Calculated properties

## diniobium nitride [P3̄1m, trigonal], bismuth diffusion via vacancies, on Nb's site, paired with a vacancy of Nb
DFT (r2SCAN) results
Q_Bader(Bi), lowest-energy state: -0.61 e
μ(Bi) in the lowest-energy state: 0 μ_B
ΔV_rel (ground state): 5.3 Å³
closest Bi-Nb contact in the lowest-energy structure: 2.70 Å
closest Bi-N contact in the lowest-energy structure: 3.13 Å

## titanium disilicide [Cmcm, orthorhombic], point defect Bi(Ti)
DFT (r2SCAN) results
net Bader charge of bismuth: 0.49 e
local magnetic moment on Bi: 0 μ_B
relaxation volume ΔV_rel: 24.4 Å³
minimum Bi-Si distance: 2.74 Å
minimum Bi-Ti distance: 3.53 Å

## Bi atom occupying an W site in amorphous Ta₄₀W₃₅Si₂₅, mean over sites
DFT (r2SCAN) results
remark: a learned potential made the glass
QB(Bi): -0.41 e
Bader volume of Bi: 21.1 Å³
magnetic moment of Bi: 0 μ_B
nearest-neighbour distance from Bi: 2.65 Å

## platinum dialuminide [Fm3̄m, cubic], point defect Bi(Pt)
DFT (r2SCAN) results
net Bader charge of bismuth: -1.99 e
local magnetic moment on Bi: 0 μ_B
relaxation volume ΔV_rel: 18.3 Å³
minimum Bi-Al distance: 2.85 Å